First-principles data

the aqueous cleavage of the Si-O bond of SiH(GeH3)2-OH (a cluster model of SiGe) by HF2⁻, 3 further explicit waters, etchant at 1 mol/L, associative path by ωB97M-V/C-PCM//B3LYP-D4 (remark: this method missed its lab check; the change with temperature is unreliable) → log₁₀(k_TST/s⁻¹) per bond (80 °C, [etchant] = 1 M) 3.8
[Co(CH₂N₅)(H₂O)₅]²⁺ + CH₂N₅⁻ = [Co(CH₂N₅)(CH₃N₅)(OH)(H₂O)₃]⁺ + H₂O (aqueous), ligand, in any protonation state: 5-aminotetrazolate by LC-ωPBE-D3(BJ)/SMD//B3LYP-D4 with no outer waters (remark: the same calculation in ωB97M-V/SMD missed its lab check; the method's mean absolute error on like measurements is 10.4 log units; a ligand is largely a radical, so the oxidation state is only formal) → lg K for complex formation at 25 °C 10.5
amorphous Ga-Zn-O with Ga:Zn = 2:1, O atom (bonded to 3 Ga at 1.86 to 1.88 Å) (the 2nd highest in coupling of 3 such), sample 8, generated by quenching, no defect introduced by r2SCAN with semicore states (remark: such values missed their lab check; a learned potential made the glass) → ¹⁷O QCC (C_Q) 5.52 MHz
amorphous In-Zn-O with In:Zn = 1:5, O atom (bonded to 4 Zn; 3.68 Å from the defect) at interstitial H (charge -1; as H on metal; nearest metals Zn at 1.7 Å, Zn at 1.8 Å, Zn at 2.2 Å, Zn at 2.7 Å and Zn at 2.7 Å) by HSE06 on r2SCAN geometries (remark: such values missed their lab check; a learned potential made the glass; usually not the lowest form at this charge; the sign means little, as η is near 1) → ¹⁷O QCC (C_Q) -2.25 MHz
sapphire (Al₂O₃), V_O–Ga_Al, charge +1, spin 1/2, about C1 symmetry, nucleus: Al with 5 O at 1.83 to 1.94 Å, 3.3 Å from the atom with the most spin by PBEsol on HSE06 geometries (remark: this charge is never the stable one; the isotropic part lacks core polarization) → ²⁷Al isotropic hyperfine coupling constant 80.8 MHz, b(²⁷Al) = (A_∥ − A_iso)/2 8.37 MHz
Co/Si-terminated CoSi(100) precovered with 1.9 (EtCp) per nm², with SiH₂CH₃ adsorbed, simulation cell of 1.56 nm² in the surface plane by rev-vdW-DF2 → shortest interfacial Si–Co bond, adsorbate Si to surface Co 2.29 Å, shortest bond from adsorbate Si to surface Si 2.68 Å, shortest interfacial H–Co bond, adsorbate H to surface Co 1.58 Å, intra-adsorbate C–H bond length 1.10 Å, intra-adsorbate C–Si bond length 1.90 Å, longest silicon-hydrogen bond length in the adsorbate 1.75 Å
monoclinic HfO₂ (P2₁/c, no. 14), Liᵢ–La_Hf, charge +1, spin 1/2, about C1 symmetry, nucleus: Hf with 7 O at 1.99 to 2.26 Å, 2.23 Å from the atom with the most spin by hybrid DFT (HSE06) (remark: the isotropic part lacks core polarization) → A_iso(¹⁷⁷Hf) -20.1 MHz, ¹⁷⁷Hf anisotropic hyperfine parameter b (A∥ = a + 2b) -0.83 MHz
amorphous In-Ga-Zn oxide (In:Ga:Zn = 1:1:4), O atom (neighbours Ga at 1.82 Å (which has 3 O), Zn at 1.93 Å (5 O), Zn at 1.94 Å (4 O); 2.26 Å from the defect) at an O vacancy holding one H (charge 0; as H on metal; the missing O was bonded to 2 Ga and 2 Zn; nearest metals Ga at 1.8 Å, Zn at 1.8 Å, Zn at 2.5 Å, Ga at 2.6 Å and Zn at 3.3 Å) by HSE06 on r2SCAN geometries (remark: not checked against measurements; a learned potential made the glass; it may ionize in a larger cell; this form is never the stable one in HSE06) → isotropic hyperfine interaction constant of the ¹⁷O nucleus -32.9 MHz, smallest-magnitude principal value of the ¹⁷O hyperfine tensor -15.9 MHz, oxygen-17 principal hyperfine parameter A of intermediate magnitude -16.2 MHz, principal ¹⁷O HFCC (largest in magnitude) -66.6 MHz
a free-standing (101) film of 6 cation layers cut from tetragonal (P42/nmc) Hf0.5Zr0.5O2, indexed on a 3.6 × 3.6 × 5.2 Å cell, Hf and Zr in alternate planes, bare, doped with 2 Ga for Hf and 1 O vacancy per 45 Å² cell, dopants in the middle layers by r2SCAN+rVV10 (remark: not checked against measurements; the doped film is only metastable) → mean doping-induced bond-vector change in cation layer 1 from the surface, averaged over both faces 0.15 Å, mean doping-induced bond-vector change in cation layer 2 from the surface, averaged over both faces 0.16 Å, mean doping-induced bond-vector change in cation layer 3 from the surface, averaged over both faces 0.42 Å
amorphous multicomponent oxide with In, Ga and Zn cations in a mole ratio of 2:1:3, Zn atom (bonded to 3 O; to 4 O without the defect; 1.48 Å from the defect) at an O vacancy (charge 0; the missing O was bonded to 1 Ga and 2 Zn; nearest metals Ga at 1.4 Å, Zn at 1.5 Å, Zn at 2.1 Å, Zn at 3.1 Å and In at 3.5 Å) by DFT (r2SCAN) (remark: not checked against measurements; a learned potential made the glass; with the core hole its sign may differ) → initial-state ΔBE(Zn 1s) vs. the Zn mean in the defect-free film 0.55 eV, Zn 1s binding energy shift without final-state effects, relative to the same atom in the absence of the defect 0.93 eV
uncoated beta-Ga₂O₃(010), ordered monolayer of the phosphonic acid C4H11O3P (R-PO(OH)2 → RPO3H* + H*, R = butyl, H* on a surface anion), packing density 4.37 molecules/nm², 3 per supercell by rev-vdW-DF2 (remark: not checked against measurements; the uncoated surface has a lower, rebuilt form; protons moved, so the layer isn't quite the equation's product) → SAM formation energy per molecule vs the unfunctionalized surface and gas-phase precursor (negative if exothermic) -3.49 eV, monolayer formation energy per unit area from the uncoated surface and the gas (negative if favourable) -15.2 eV/nm²
amorphous multicomponent oxide with In, Ga and Zn cations in a mole ratio of 4:1:1, O atom (bonded to 1 In, 1 Ga and 1 Zn; to 2 In and 1 Ga without the defect; 1.99 Å from the defect) at an O vacancy (charge +2; the missing O was bonded to 2 In, 1 Ga and 1 Zn; nearest metals Zn at 2.2 Å, Ga at 2.3 Å, In at 2.5 Å, In at 2.5 Å and Ga at 3.2 Å) by DFT (r2SCAN) (remark: such values missed their lab check; a learned potential made the glass; includes a lasting rearrangement of the glass; the sign means little, as η is near 1) → ¹⁷O QCC (C_Q) -5.00 MHz, EFG tensor asymmetry 0.95
(101̄0) surface of ruthenium carrying 4.4 F per nm² on the terrace, etch step *RuF4 + *F → RuF5(g) (the Ru is an adatom, and takes F from the terrace), lateral cell area of 0.92 nm² by r2SCAN+rVV10 (remark: not checked against measurements; a structure isn't fully relaxed; its electronic state is in doubt; other bonds change too; r2SCAN+rVV10's magnetism here may be an artefact; the open-shell product is less sure) → overall barrier including desorption (largest rise from any state to a later one) 6.01 eV
monoclinic ZrO₂ (P2₁/c, no. 14), Ta_Zr–N_O, minimum-energy configuration at every charge state by DFT (r2SCAN) (remark: the supercell may bias an open shell's anisotropy; not checked against measurements) → strain derivative of the defect formation energy, dE_f/dε, for biaxial tension in the (001) plane, q = -1, E_F at the VBM 14 meV/%, first derivative of the defect formation energy with respect to tensile strain, [100] uniaxial stress, q = -1, Fermi level pinned at the top of the valence band -42 meV/%
oxidative addition reaction IrH(CO)₃ + CH₄ → IrH₂(CH₃)(CO)₃ in the gas phase by transition-state theory with Eckart tunneling on CCSD(T)//ωB97X-D3(BJ) (remark: the same calculation in ωB97M-V missed its lab check on rates; may be far slower at low pressure; its basis overbinds saddles with such heavy atoms, so the barrier is probably too low) → log₁₀[k_∞(100 °C)/(cm³ molec⁻¹ s⁻¹)] -25.8, log₁₀[k_∞(200 °C)/(cm³ molec⁻¹ s⁻¹)] -23.1, log₁₀[k_∞(300 °C)/(cm³ molec⁻¹ s⁻¹)] -21.3, log₁₀[k_∞(400 °C)/(cm³ molec⁻¹ s⁻¹)] -20.0
dissociation of adsorbed cyclo[CH(SiH₃)CHCHCHCH] into adsorbed cyclo[CH(SiH₂)CHCHCHCH] and adsorbed H on the Ni/Si-terminated NiSi(010) slab (axis convention b < a < c) by harmonic transition-state theory on optB88-vdW//rev-vdW-DF2 (remark: the same calculation in rev-vdW-DF2 missed its lab check on barriers) → log10 of the forward rate constant in s⁻¹ at 200 °C 12.5, log10 of the forward rate constant in s⁻¹ at 300 °C 12.6, log10 of the forward rate constant in s⁻¹ at 400 °C 12.7, log₁₀(k_−1/s⁻¹), reverse step, per site with θ = 1 for each reacting adsorbate, T = 300 °C 8.5, log10 of the reactive sticking coefficient at 300 °C 0.0
diamond cubic Si (Fd-3m), Pt on Si's site next to interstitial F, net spin 1 μB at charge 0 and 0 μB at charge -1, in a metastable form at charge 0 by DFT (r2SCAN) → configuration-coordinate difference ΔQ between the q = 0 and q = -1 equilibrium geometries 1.69 amu^½ Å, peak atomic displacement for the 0/-1 charge-state pair 0.10 Å
monoclinic ZnGaInO₄ (P2/m, no. 10), Si_Ga–N_O, cation-ordered cell, O site with 2 Ga + 2 Zn neighbours and average bond length 2.03 Å, M = 1 μB at charge +3, M = 0 μB at charge +2 by DFT (r2SCAN) (remark: the pair isn't bound at some charges; one charge would lose its carrier to a band; such energies were too low in their lab check) → vertical emission energy for radiative electron capture at charge state +3 0.55 eV, vertical optical transition energy for hole ionization at q = +3 1.24 eV
HfZrO4 (Pc), Mn on Hf's site, polar orthorhombic phase, Hf and Zr in alternate (001) planes, charge 0, spin 3/2, about C1 symmetry, nucleus: Hf with 7 O at 2.02 to 2.37 Å, 3.43 Å from the atom with the most spin by PBEsol on HSE06 geometries → net spin within the atom's Voronoi cell 0.002 electrons
bare Rh(111), ordered monolayer of the thiol C11H24OS (R-SH → RS* + ½ H2, R = 11-hydroxyundecyl), 4.6 molecules per nm², 2 per cell by optB88-vdW on rev-vdW-DF2 geometries (remark: not checked against measurements; noisy by about 0.05 eV) → work function of the surface without the monolayer 5.47 eV
monoclinic HfO₂ (P21/c) alloyed with Sr and Mo at 3.12% and 3.12% of the metal sites, respectively, fully relaxed, single Hf₃₀SrMoO₆₄ SQS by r2SCAN+rVV10 → lattice angle β 99.1 °, V per cation 34.40 Å^3
reaction Ir(C2H4)2(Cp)* → Ir(cyclo[CCHCHCHCH])(C2H4)2* + H* on Ir(211) precovered with 7.7 O per nm², simulation cell of 1.82 nm² in the surface plane by r2SCAN+rVV10//rev-vdW-DF2 (remark: the same calculation in rev-vdW-DF2 missed its lab check on clean surfaces' barriers; any barrier to entering the layer is left out) → saddle-point energy with respect to the gaseous reactant -1.61 eV
clean Al(111), ordered monolayer of the carboxylic acid C13H23F3O2 (R-COOH → RCOO* + ½ H2, R = 12,12,12-trifluorododecyl), packing density 4.15 molecules/nm², 2 per supercell by r2SCAN+rVV10 on rev-vdW-DF2 geometries (remark: not checked against measurements) → work function of the surface without the monolayer 4.15 eV
fluorinated anatase TiO2(001), with 4.7 terminal F per nm², after adsorbing 6.2 HF per nm², 1.28 nm² cell by r2SCAN+rVV10 (remark: a rebuilt layer, which a real surface needn't reach) → mean Bader charge per added hydrogen atom bonded to 1 O 0.66 e, average H–O bond length of added H bonded to 1 O 0.991 Å
cubic BN, migration of the silicon interstitial, path: the lowest for long-range travel, charge +2 by hybrid DFT (HSE06) (remark: not checked against measurements) → migration barrier 4.40 eV
product adduct in the gas-phase ligand-exchange reaction of SiH₂I₂ with In(CH₃)₃ to give SiHI₂CH₃ and InH(CH₃)₂, multiplicity: singlet by r2SCAN-D4//ωB97X-D3(BJ) (remark: not checked against measurements) → H(298 K) − ΣH(free reactants, 298 K) -63.2 kJ mol⁻¹
Ti2N (P42/mnm), interstitial I, most stable site, I next to 8 Ti and 3 N, host Ti/N displaced off the lattice sites by DFT (r2SCAN) (remark: rough, from a coarse k-mesh) → relaxation volume ΔV_rel 22.0 Å^3
*Al(CH₂CHCH₂)(CH₃)₂ → *Al(CH₂CHCH₂)(CH₃) + *CH₃ on the Al-terminated (101̄1) facet of Ni₂Al₃ by r2SCAN+rVV10//rev-vdW-DF2 (remark: this method puts whole depositions too far uphill) → reaction energy E_rxn, non-interacting separate adsorbates -0.35 eV
the aqueous oxidation of the Ge-Ge bond of GeH(GeH3)2-GeH3 (a cluster model of germanium) by H2O2 with HF, 3 further explicit waters, etchant at 1 mol/L, its parts already together, one-step oxidation by ωB97M-V/SMD//B3LYP-D4 (remark: this method missed its lab check) → electronic energy of the entrance-channel complex relative to the separated-reactant asymptote -29.3 kJ mol⁻¹, electronic energy of the product complex relative to the isolated reactants -385.3 kJ mol⁻¹
Mg-alloyed BaZrO₃ perovskite with 1 Mg on the Ba sublattice per 8 formula units, stress-free, space group Amm2, pseudocubic axes a ≤ b ≤ c by DFT-PBEsol (remark: the same calculation in PBEsol on the r2SCAN+rVV10 structure missed its lab check) → high-frequency dielectric constant along a 4.84, electronic dielectric constant ε_∞ along b 4.83, ε_∞ along c 4.83
wurtzite AlN (P63mc), interstitial Pt, neutral, 1e20 defects/cm³ by HSE06 (partly with r2SCAN force constants) + T-matrix and Boltzmann transport (remark: the same calculation in r2SCAN missed its lab check) → defect contribution to the mean phonon scattering rate at 2 THz 27 ns⁻¹, defect contribution to the mean phonon scattering rate at 3 THz 140 ns⁻¹, defect contribution to the mean phonon scattering rate at 4 THz 200 ns⁻¹, defect contribution to the mean phonon scattering rate at 6 THz 160 ns⁻¹, defect contribution to the mean phonon scattering rate at 8 THz 170 ns⁻¹, defect contribution to the mean phonon scattering rate at 12 THz 200 ns⁻¹
bilayer GaS (parallel orientation) at sliding coordinate 0.5 (0 = AbbA BccB, 1 = AbbA CaaC), 4 GPa pressure applied perpendicular to the layers, first letter is the lowest site, anion sites in capitals by rev-vdW-DF2 (remark: not checked against measurements) → energy or enthalpy relative to AbbA BccB stacking 43.55 meV per unit cell, perpendicular distance between facing atomic planes of neighbouring layers 2.801 Å